Computed values

Formula; Symmetry; Case; Method; Remark; Average electron effective mass [m_0]; experimental value
LuVSe4; I41/amd; -; r2SCAN meta-GGA; -; 0.55; -
BaSb2O6; P-31m; -; GLLB-SC; -; 0.52; -
zinc-blende ZnSe; F-43m; +0.75% biaxial strain in the (001) plane; DFT (PBEsol); -; 0.09; unstrained ZnSe (F-43m): electron mass 0.16 m_e (zone-centre band edge, estimated for 0 K)
KBiS2; R-3m; -; DFT-LDA; -; 0.23; -
diamond (C); -; +0.8% [001] uniaxial strain; DFT (PBEsol); -; 0.39; unstrained C (diamond, Fd-3m): electron mass 0.386 m_e (single crystal, conductivity, time-resolved cyclotron resonance)
B2PSb; R3m; -1.5% uniaxial strain along [0001]; PBE+D3(BJ); -; 0.31; -
SrMg2N2; P-3m1, trigonal; under biaxial strain of +1.6% in the (0001) plane; DFT-LDA; doubtful; 0.51; -
PtS; P42/mmc, tetragonal; -0.75% [001] uniaxial strain; revTPSS; -; 1.13; -
InAlN2; R3m, rhombohedral; under biaxial strain of -1.6% in the (0001) plane; DFT (PBEsol); -; 0.13; -
AlIn2P2As; I-4m2, tetragonal; -; mBJ; -; 0.14; -
Sc2GaN3; P-3m1; -; DFT-LDA; -; 0.39; -
CaMg2Sb2; P-3m1; -; PBEsol+D3; -; 0.30; -
zincblende CuBr; -; -; DFT (PBEsol); -; 0.11; electron mass 0.28 m_e (from emission band temperature shift, exciton-electron collision emission)
GaAlSb2; P-4m2, tetragonal; -; DFT (PBE); -; 0.03; -
KTaO3; Pm-3m; at 10 GPa; DFT-LDA; -; 0.36; KTaO3 (Pm-3m): electron mass 0.5 m_e (density-of-states, degenerate n-type, Schottky barrier tunnelling)
zincblende BeS; F-43m, cubic; +0.8% [111] uniaxial strain; DFT-LDA; -; 0.36; -
ZrGeO4; I41/a; -; DFT (PBEsol); -; 0.86; -
cubic InP; F-43m, cubic; under biaxial strain of +2% in the (111) plane; DFT (PBEsol); doubtful: the gap is so narrow that the bands may be inverted; 0.03; unstrained InP (F-43m): electron mass 0.077 m_e (conductivity)
famatinite-type Ga3AlAs4; -; -; DFT (PBEsol); -; 0.05; -
antifluorite Na2Se; Fm-3m, cubic; at 2 GPa; vdW-DF; -; 0.26; -
H2CdO2; P-3m1, trigonal; -; r2SCAN+D3(BJ); -; 0.34; -
MgZnSSe; Pmm2, orthorhombic; +2.4% biaxial strain parallel to (010), zero out-of-plane strain; DFT (PBE); -; 0.17; -
hexagonal La2O2S; P-3m1; +0.8% biaxial strain in the (0001) plane; DFT (PBEsol); -; 0.92; -
HfSiC2; P3m1, trigonal; under biaxial strain of +0.8% in the (0001) plane; revPBE; -; 0.36; -
tetragonal SrC2; -; -; DFT (PBEsol); -; 0.46; -
GaAl2P2As; I-4m2, tetragonal; -; PBE+D3; doubtful; 0.34; -
Ca2ZnAs2; I4/mmm, tetragonal; -; TASK; doubtful; 0.47; -
YGaN2; P-4m2, tetragonal; -3% biaxial strain parallel to (001), zero out-of-plane strain; DFT-LDA; -; 0.25; -
TiSiC2; P3m1, trigonal; -; GLLB-SC; doubtful; 0.35; -
delafossite CuAlO2; R-3m; -; DFT-LDA; -; 0.72; -
zincblende BeSe; F-43m, cubic; under biaxial strain of -0.75% in the (001) plane; rSCAN; -; 0.34; -
Al2GaN3; I4/mmm, tetragonal; using the Sc2GaN3 cell parameters; DFT (PBEsol); doubtful; 0.35; -